First-principles data

PBE0 gives RbKMgF4 (R3m) a mean atomic volume of 20.2 Å^3/atom.